DFT results

crystal & system & theory & remark & result \\
\hline
bare monoclinic ZrO2(-111) & Cl atom (bonded to Cl) of intact adsorbed Cl2, coverage 0.75 per nm² & HSE06 ΔSCF on r²SCAN+rVV10 geometries & not checked against measurements; at best metastable, as a reacted form is lower; less sure, as electrons probably drifted into a level that the hole pulls down & chemical shift ΔE_b of the chlorine 2p3/2 binding energy relative to chlorine bonded to chlorine in Cl2 vapour -2.68 eV \\
oxygen interstitial near the heterointerface of an amorphous Al2O3 film on amorphous InGa3Zn2O8 & z = 6.9 Å into a-InGa3Zn2O8 (z = 0 at interface 2), nearest bonded atoms 2 O at q = +2, 1 Ga and 2 In at q = -2 & r2SCAN & one site in one model; a metastable level in HSE06; includes a wider rearrangement of the stack; the defect moves or rebonds away from this site; its depth differs with its charge; the same calculation in HSE06 missed its lab check & +1/-2 CTL referenced to the VBM of amorphous InGa3Zn2O8 0.68 eV \\